Simulation summary

At the BEEF-vdW level, zinc telluride shows an energy of formation of -0.48 eV per atom. In experiments on it, the formation enthalpy is -117.57 kJ/mol.